Calculated properties

Formula & Symmetry & System & Method & Remark & Result \\
\hline
In & I4/mmm & dilute Ru solute & r²SCAN & it replaces In & solution enthalpy referenced to the pure solute element 1.21 eV; heat of solution ΔH_sol at the solubility limit 2.19 eV; volume difference relative to the pure host -28.0 Å³ per solute atom \\
anti-ThCr2Si2-type La2BiO2 & - & dilute Co solute & r²SCAN & it replaces Bi; with a chemical potential of -1.52 eV for the replaced atom & solution enthalpy referenced to the pure solute element 1.59 eV \\
B2 cobalt aluminide & - & dilute As solute & r²SCAN & it replaces Al; with a chemical potential of -1.07 eV for the replaced atom & solution enthalpy referenced to the pure solute element 0.60 eV \\
dhcp lanthanum & - & dilute Sn solute & r²SCAN & it replaces La & solution enthalpy referenced to the pure solute element -1.89 eV; heat of solution ΔH_sol at the solubility limit 0.33 eV; volume difference relative to the pure host -26.2 Å³ per solute atom \\
cubic zirconium carbide & - & dilute substitutional O impurity at the C site (OC) & r²SCAN & with a chemical potential of -1.29 eV for the replaced atom & solution enthalpy referenced to the pure solute element -6.03 eV \\
hexagonal WCo3 & No. 187 & dilute Si solute & r²SCAN & it replaces W; Another defect let the crystal relax to a form that is 4 meV per atom lower, so the crystal may be unstable, though in a metal so small a gain may come from the sampling of k-points; with a chemical potential of 0.0 eV for the replaced atom & solution enthalpy referenced to the pure solute element -2.62 eV \\
ThRu2Si2 & I4/mmm & dilute Ga solute & r²SCAN & it replaces Si; with a chemical potential of -1.94 eV for the replaced atom & solution enthalpy referenced to the pure solute element -0.89 eV \\
orthorhombic V3CP & No. 63 & dilute Ti solute & r²SCAN & it replaces V; with a chemical potential of -0.32 eV for the replaced atom & solution enthalpy referenced to the pure solute element -0.89 eV \\
orthorhombic LaRhSn2 & No. 63 & dilute Ba solute & r²SCAN & it replaces La; with a chemical potential of -1.98 eV for the replaced atom & solution enthalpy referenced to the pure solute element -1.26 eV \\
ε-tantalum nitride & No. 189 & dilute substitutional F impurity at the N site (FN) & r²SCAN & with a chemical potential of -2.33 eV for the replaced atom & solution enthalpy referenced to the pure solute element 0.08 eV \\
anti-CdI2-type tantalum hemicarbide & - & dilute Si solute & r²SCAN & it replaces C; with a chemical potential of -2.09 eV for the replaced atom & solution enthalpy referenced to the pure solute element 2.05 eV \\
rock-salt SnTe & Fm-3m & dilute Ba solute & r2SCAN+rVV10 & it replaces Sn; with a chemical potential of -0.49 eV for the replaced atom & solution enthalpy referenced to the pure solute element -3.47 eV \\
diyttrium carbide electride & No. 166 & dilute substitutional Mg impurity at the Y site (MgY) & r2SCAN+rVV10 & with a chemical potential of -0.33 eV for the replaced atom & solution enthalpy referenced to the pure solute element 0.65 eV \\
TiW7 & Im-3m & dilute Ga solute & r²SCAN & it replaces W; with a chemical potential of -0.02 eV for the replaced atom & solution enthalpy referenced to the pure solute element 0.70 eV \\
orthorhombic NbNiP & No. 62 & dilute Bi solute & r²SCAN & it replaces P; with a chemical potential of -1.51 eV for the replaced atom & solution enthalpy referenced to the pure solute element 2.96 eV \\
Hf3Si2 & P4/mbm & dilute Ir solute & r²SCAN & it replaces Si; with a chemical potential of -1.33 eV for the replaced atom & solution enthalpy referenced to the pure solute element -0.58 eV \\
hexagonal GaTi3N2 & No. 194 & dilute Cu solute & r²SCAN & it replaces Ga; with a chemical potential of -0.75 eV for the replaced atom & solution enthalpy referenced to the pure solute element 0.52 eV \\
Pd16S7 & I-43m & dilute Zr solute on Pd's site & r²SCAN & with a chemical potential of -0.08 eV for the replaced atom & solution enthalpy referenced to the pure solute element -3.46 eV \\
tetragonal Mo5Si3 & I4/mcm & dilute As solute & r²SCAN & it replaces Si; with a chemical potential of -0.75 eV for the replaced atom & solution enthalpy referenced to the pure solute element 0.18 eV \\
tetragonal FeAl (iron monoaluminide) & No. 123 & dilute Se solute & r²SCAN & it replaces Al; with a chemical potential of -0.29 eV for the replaced atom & solution enthalpy referenced to the pure solute element 1.70 eV \\
W & Im-3m & dilute Ti solute & r²SCAN & it replaces W & solution enthalpy referenced to the pure solute element -0.78 eV; heat of solution ΔH_sol at the solubility limit -0.10 eV; volume difference relative to the pure host -0.5 Å³ per solute atom; binding energy E_b of the most strongly bound adjacent solute–vacancy pair -0.13 eV \\
orthorhombic NbPd2 & No. 71 & dilute Mn solute & r²SCAN & it replaces Nb; with a chemical potential of -0.39 eV for the replaced atom & solution enthalpy referenced to the pure solute element 0.10 eV \\
cubic AlTi7N8 & No. 225 & dilute Sc solute & r²SCAN & it replaces Al; with a chemical potential of -2.23 eV for the replaced atom & solution enthalpy referenced to the pure solute element -4.40 eV \\
orthorhombic Co2N (dicobalt nitride) & No. 58 & dilute substitutional O impurity at the N site (ON) & r²SCAN & with a chemical potential of 0.0 eV for the replaced atom & solution enthalpy referenced to the pure solute element -1.01 eV \\